amorphous InGaZnO$_{4}$, O atom (bonded to 2 In and 1 Zn; 3.22 Å from the defect) at an O vacancy holding one H (charge +1; as H on metal; the missing O was bonded to 2 In, 1 Ga and 1 Zn; nearest metals Ga at 1.7 Å, In at 2.4 Å, Zn at 2.6 Å, In at 2.8 Å and Zn at 3.2 Å) by LAK on r²SCAN geometries (remark: such values missed their lab check; a learned potential made the glass) => quadrupole coupling C_Q of ¹⁷O 5.42 MHz